DFT results

Q: What does PET-OMat-S (machine-learned potential) give for the (1 0 0) surface of petříčekite (CuSe2) (t_film = 5.0 Å)?
A: The surface energy γ is 0.36 J/m2.